Computed values

r²SCAN predicts that Li2As (space group No. 62) has a magnetic moment of 0.00 μB/atom. GGA-PBEsol predicts that CaMg3Ni2 (space group No. 191) has a magnetic moment of 0.00 μB/atom. r²SCAN gives Ti3Pt5 (space group Ibam) a magnetic moment of 0.00 μB/atom. GGA-PBEsol gives K3RhAs (space group No. 129) a magnetic moment of 0.00 μB/atom. HSE gives cubic perovskite PbHfO3 a magnetic moment of 0.00 μB/atom. r²SCAN gives LuInGa2O6 (space group No. 8) a magnetic moment of 0.00 μB/atom. r²SCAN predicts that MgPt4Ga4 (space group R-3m) has a magnetic moment of 0.00 μB/atom. r²SCAN predicts that ScCrC2 (space group No. 194) has a magnetic moment of 0.00 μB/atom. r2SCAN+rVV10 gives Hg2CdCl2F4 (space group No. 164) a magnetic moment of 0.00 μB/atom. GGA-PBEsol gives PbNb2CCl2 (space group No. 164) a magnetic moment of 0.00 μB/atom. r2SCAN+rVV10 gives RbSnCl3 (space group No. 11) a magnetic moment of 0.00 μB/atom. HSE predicts that Ca3WO6 (space group P21/c) has a magnetic moment of 0.00 μB/atom. rev-vdW-DF2 predicts that CaIn2As2 (space group No. 166) has a magnetic moment of 0.00 μB/atom. HSE06+D3 gives KAuTe (space group No. 194) a magnetic moment of 0.00 μB/atom. r2SCAN+rVV10 predicts that YZn12 (space group No. 139) has a magnetic moment of 0.00 μB/atom. r²SCAN gives Ti2NH (space group No. 113) a magnetic moment of 0.00 μB/atom. r²SCAN gives As (space group No. 221) a magnetic moment of 0.00 μB/atom. r2SCAN+rVV10 predicts that TlSbSe2 (space group No. 8) has a magnetic moment of 0.00 μB/atom. r²SCAN predicts that SmBiNb2O8 (space group No. 5) (remark: 4f moments left out) has a magnetic moment of 0.00 μB/atom. r²SCAN predicts that OsBe2 (space group No. 139) has a magnetic moment of 0.00 μB/atom. r²SCAN predicts that YPtSb (space group No. 186) has a magnetic moment of 0.00 μB/atom. r²SCAN predicts that La3B2N3 (space group Cm) has a magnetic moment of 0.00 μB/atom. r²SCAN gives LaPd2Ge (space group R-3m) a magnetic moment of 0.00 μB/atom. r2SCAN+U predicts that CaFeO3 (space group No. 62) has a magnetic moment of 0.80 μB/atom.